Computed values

According to r²SCAN, AgCu2GeSe4 in I-42m has a real part ε<sub>1</sub> of the complex permittivity for 633 nm light of 5.9 and an imaginary part of the relative permittivity at 633 nm of 4.7. According to r²SCAN, Ca2NiAs2 in C2/m has a ⟨V<sub>Bader</sub>⟩(Ca) of 14.2 Å3, a ⟨V<sub>Bader</sub>⟩(Ni) of 18.1 Å3 and a ⟨V<sub>Bader</sub>⟩(As) of 30.5 Å3. At the r²SCAN level, Mg3IrCu2In3 in P-62m shows an elastic constant C<sub>11</sub> of 145 GPa, an elastic constant C<sub>12</sub> of 55.8 GPa, an elastic constant C<sub>13</sub> of 56.3 GPa, an elastic constant C<sub>33</sub> of 101 GPa and an elastic constant C<sub>44</sub> of 28.6 GPa. At the r²SCAN level, B<sub>2</sub>CaIr<sub>2</sub> in No. 70 shows an electric field gradient (EFG) V<sub>zz</sub> at calcium nuclei of 2.90 ×10²¹ V/m², an EFG asymmetry parameter η at the Ca site of 0.18, an absolute value of the nuclear quadrupole coupling constant of calcium of 2.86 MHz, a highest nuclear quadrupole resonance frequency of calcium of 0.612 MHz, an electric field gradient (EFG) V<sub>zz</sub> at boron nuclei of -1.35 ×10²¹ V/m² and an EFG asymmetry parameter η at the B site of 0.96. According to r²SCAN, LiP in No. 19 has an energy offset between the first and second valence bands of 0.67 eV. According to r²SCAN, Ba4MnPu3O12 in Fmm2 has an a-axis hole mass m<sub>h</sub>,a of 2.0 m₀. According to HSE, MoO<sub>6</sub>Y<sub>2</sub> in No. 15 has a theoretical band gap of 3.43 eV. According to r²SCAN, Ti4NbC3N2 in R-3m has a shear modulus μ of 207 GPa, a Young modulus of 500 GPa, a Poisson coefficient of 0.21, a crystal density of 5.72 g cm⁻³, a bulk modulus (K) of 285 GPa and an elastic anisotropy (universal index) of 0.01.